Computed values

## MoRu2Ni (P-6m2), at 6 GPa
hybrid DFT (HSE06) results
atomic volume: 13.0 Å³/atom

## CdAlSiN3 (P2_1), (100) biaxial strain, ε = +1.5%
HSEsol results
atomic volume: 11.3 Å³/atom